DFT results

formula & system & functional & lowest harmonic frequency in the band [cm⁻¹] & highest harmonic frequency in the band [cm⁻¹] \\
\hline
otherwise pristine 2×1-reconstructed silicon (001) surface & band of the bend of SiH bonded to three Si (2 modes per cell) at the reacting site before the step H* + H* → H2(g) (at neighbouring atoms of two dimers in one row (Si-H and Ge-H)), 2.4 nm² cell & r2SCAN+rVV10 & 615 & 621 \\